Calculated properties

We ran r2SCAN on the (110) facet of V-Cr-Mn compound V₄CrMn₃ (space group P4/mmm) (film thickness 4.0 Å) and found that its density of states within about 0.2 eV of the Fermi energy is 1.419 states/eV per atom.